Ba₂FeNbO₆ in P4/mmm, tetragonal, ordered P4/mmm structure with 33% unlike-atom pairs by PBEsol+DMFT => calculated band gap 0.00 eV